{"compound": "Pt6Zn8Ga", "space_group": "R-3", "method": "r2SCAN", "electric field gradient V_zz at Ga [×10²¹ V/m²]": 11.0, "η_Q(Ga)": 0.00, "magnitude of C_Q(Ga) [MHz]": 45.5, "highest-frequency Ga NQR line [MHz]": 22.8}
{"compound": "Sc2ZrTe4", "space_group": "C2/m", "method": "r²SCAN+rVV10", "plasma frequency [eV]": 1.48, "r.m.s. Fermi speed [×10⁵ m/s]": 3.23, "product of electrical resistivity ρ and carrier mean free path λ [×10⁻¹⁶ Ω m²]": 74.6, "minimum unscreened plasma frequency [eV]": 1.41, "maximum Drude plasma frequency [eV]": 1.58, "product of resistivity and electron mean free path along the most favourable axis [×10⁻¹⁶ Ω m²]": 67.2}
{"compound": "Li2Ca(CO3)2", "space_group": "R-3", "method": "r²SCAN+rVV10", "first-neighbor distance r(C–O) [Å]": 1.29, "first-neighbor distance r(Li–O) [Å]": 1.94, "first-neighbor distance r(Ca–O) [Å]": 2.33}
{"compound": "Ba2ZnGeN", "space_group": "P21/m", "method": "r²SCAN+rVV10", "first-neighbor distance r(Zn–N) [Å]": 1.91, "first-neighbor distance r(Zn–Ge) [Å]": 2.51, "first-neighbor distance r(Ba–N) [Å]": 2.69}
{"compound": "Ta2BS", "space_group": "P63/mmc", "method": "r2SCAN", "first-neighbor distance r(Ta–B) [Å]": 2.25, "first-neighbor distance r(Ta–S) [Å]": 2.61}
{"compound": "Nb7Se12", "space_group": "C2/m", "method": "r²SCAN+rVV10", "d ln M/d ln V": 2.41, "bulk modulus under hydrostatic loading [GPa]": 54.2}
{"compound": "B2 YIn", "space_group": "Pm-3m", "method": "r2SCAN", "absorptive part of the interband relative permittivity at 0.5 eV": 9.9, "absorptive part of the interband relative permittivity at 0.75 eV": 15, "absorptive part of the interband relative permittivity at 1 eV": 38, "absorptive part of the interband relative permittivity at 1.25 eV": 44, "absorptive part of the interband relative permittivity at 1.5 eV": 34, "absorptive part of the interband relative permittivity at 2 eV": 25}
{"compound": "Bi3MnO6", "space_group": "Cmc21", "method": "r²SCAN+U", "spin splitting between the valence band edges [eV]": 0.55, "absolute difference between majority- and minority-spin CBM energies [eV]": 1.49}
{"compound": "Y5Te5Se2", "space_group": "C2/m", "method": "r²SCAN+rVV10", "(ρλ)_max (worst transport axis) [×10⁻¹⁶ Ω m²]": 252}
{"compound": "CuTi2O2(PO4)2", "space_group": "P21/c", "method": "r²SCAN+U", "total magnetic moment per atom [μB/atom]": 0.00}
{"compound": "Sc6Ru2Bi", "space_group": "Immm", "method": "r2SCAN", "density of states at the Fermi energy including spin-orbit interaction [per eV per atom]": 0.91}
{"compound": "TaNb14Pd", "space_group": "Cmmm", "method": "r2SCAN", "σ_abs/V for a small spherical nanoparticle in water at λ = 400–700 nm [μm²/μm³]": 13, "σ_abs/V for a small spherical nanoparticle in water at λ = 700–1350 nm [μm²/μm³]": 3.3}
{"compound": "CoSn4", "space_group": "P3121", "system": "119Sn Mössbauer spectrum", "method": "r2SCAN", "mean IS (vs. CaSnO3 or SnO2) [mm/s]": 2.33}
{"compound": "Ni2CoSe6", "space_group": "C2/m", "method": "r²SCAN+rVV10", "σ_abs/V for a small spherical nanoparticle in water at λ = 400–700 nm [μm²/μm³]": 18, "σ_abs/V for a small spherical nanoparticle in water at λ = 700–1350 nm [μm²/μm³]": 5.0}
{"compound": "AgCu3Ta4O12", "space_group": "Im-3", "method": "r²SCAN + spin-orbit coupling", "VB split-off energy [eV]": 0.034, "VB spin splitting [meV]": 0.00, "k-linear spin-splitting coefficient of the valence band [eV Å]": 0.00, "spin splitting of the conduction band [meV]": 0.00, "conduction-band spin-splitting coefficient α [eV Å]": 0.00}
{"compound": "SnGe2S6", "space_group": "C2/c", "method": "r²SCAN+rVV10", "electron effective mass m* [m₀]": 0.59}